SevenNet-0 (machine-learned potential) gives a (10$\bar{1}$1)-oriented surface of V$_{4}$Cr [R$\bar{3}$m] (slab thickness = 6.9 Å) a surface energy of 3.21 J m-2.

DFT-PBEsol predicts that a (010)-oriented surface of SnHg$_{3}$Se$_{4}$ [Pmn2$_{1}$] (slab thickness = 15.0 Å) has a surface energy of 0.11 J m-2.

DFT-PBEsol predicts that a (010)-oriented surface of LaYIrGa [Amm2] (slab thickness = 4.2 Å) has a surface energy of 0.94 J m-2.

DFT (r2SCAN) predicts that a (100)-oriented surface of AgIn$_{2}$PSe$_{2}$ [I$\bar{4}$m2] (slab thickness = 8.4 Å) has a surface energy of 0.50 J m-2.

DFT (r2SCAN) predicts that a (010)-oriented surface of Sc$_{6}$Au$_{5}$Ag [Cmmm] (slab thickness = 14.3 Å) has a surface energy of 1.21 J m-2.

BEEF-vdW predicts that a (010)-oriented surface of beta-sodium metagallate (slab thickness = 3.6 Å) (remark: doubtful: it includes the strain energy of another functional's geometry) has a surface energy of 1.06 J m-2.

hybrid DFT (HSE06) gives a (100)-oriented surface of Au$_{6}$AgIn$_{3}$ [P2$_{1}$/m] (slab thickness = 8.2 Å) (remark: doubtful: it includes the strain energy of another functional's geometry) a surface energy of 0.58 J m-2.

PET-OMat-S (machine-learned potential) gives SrGaAlSe₄ (100) [P4/nbm] (thickness t = 15.3 Å) a surface energy of 0.17 J m-2.

HISS predicts that the (100) surface of CaNiSb2 [P4/nmm] (10.8 Å film) (remark: doubtful: it includes the strain energy of another functional's geometry) has a surface energy of 0.78 J m-2.

DFT (r2SCAN) gives a (010)-oriented surface of silver antimony disulfide [P2/c] (slab thickness = 11.4 Å) a surface energy of 0.20 J m-2.

r2SCAN+SOC gives the (010) surface of Y6N5F [C2/m] (15.5 Å film) a surface energy of 2.57 J m-2.

DFT (r2SCAN) gives a (100)-oriented surface of PbBiO$_{2}$F [P2$_{1}$/m] (slab thickness = 12.3 Å) a surface energy of 0.30 J m-2.